Q: What does DFT (PBEsol) give for a (111)-oriented face-centered cubic tin surface (11.2 Å thin film)?
A: The density of states within about 0.2 eV of the Fermi level is 0.550 states/eV per atom.

Task: estimate the r2SCAN meta-GGA result for a neutral Hf vacancy (site 2 of 3) in Hf3ZrC2N2 (space group Pmm2) (32-atom cell).
Answer: mean outward shift of the defect site's first shell of neighbours 0.118 Å and largest shift of a host atom 0.133 Å

Task: estimate the DFT (PBE) result for a (100)-oriented tetragonal SnTiO₄ surface (space group I4̄m2) (5.8 Å thin film) (remark: doubtful: it includes the strain energy of another functional's geometry).
Answer: surface energy 0.6 J/m²

Task: estimate the DFT-LDA result for cubic Ni₄SiGeO₈ (space group F4̄3m) (remark: doubtful).
Answer: net moment 0.6 μB per atom

Q: What does DFT (PBE) give for a neutral O vacancy defect (Va(O)) (site 3 of 8) in rhombohedral VS₂O₈ (space group R3) (33-atom supercell, referenced to the pure elements)?
A: The defect formation energy is 2.0 eV.

Q: What does DFT (PBEsol) give for the (110) surface of W (space group Im-3m) (4.5 Å film)?
A: The mean distance to the nearest neighbour is 2.586 Å, the distance between the film's outermost nuclei is 2.050 Å and the shortest distance between two atoms is 2.586 Å.

Task: estimate the DFT-LDA result for a slab model of the (110) surface of Hg₂K (approximately 9 Å thick, with Au on the outermost Hg sites).
Answer: density of states within about 0.2 eV of the Fermi level 0.351 states/eV per atom

Task: estimate the DFT (PBEsol) result for monoclinic Si₂SeS₃ (space group C2).
Answer: hole mass (harmonic mean over directions) 1.092 m_e and energy of mixing from SiS2 and SiSe2 in the I-42d structure 4.557 meV/atom

Q: What does DFT (PBEsol) give for monoclinic Ga₃AlPAs₂Sb (space group Cm)?
A: The bulk modulus is 68 GPa.

Task: estimate the DFT (PBEsol) result for a (110)-oriented orthorhombic Cu₂NiPt surface (space group Pmm2) (8.5 Å thin film).
Answer: surface energy 1.8 J/m²

Q: What does DFT-LDA give for a Si-for-As substitution (SiAs) (5-fold site) in tetragonal Ni₂LaAs₂ (space group P4/nmm) (25% Si-doped)?
A: The density of states within about 0.4 eV of the Fermi level is 0.540 states/eV per atom.

Task: estimate the DFT (PBEsol) result for neutral antisite Al on the Li sublattice (AlLi) in cubic Al₂PtLi (space group Fm3̄m) (32-atom supercell).
Answer: density of states within about 0.4 eV of the Fermi level 0.209 states/eV per atom